First-principles data

Task: estimate the rev-vdW-DF2 result for O adlayer on the Si-terminated t-WSi2(112) surface (1.24 nm² cell) (remark: not checked against measurements; the surface itself rearranges; lies above a mixture of thinner and denser layers in rev-vdW-DF2).
Answer: average formation energy per adsorbate at a coverage of 7.2 nm⁻², relative to gas-phase O2 -3.52 eV and average formation energy per adsorbate at a coverage of 9.6 nm⁻², relative to gas-phase O2 -3.69 eV